DFT results

r2SCAN predicts that LuPdZn (P-62m) has a density of electronic states at εF of 0.66 per eV per atom.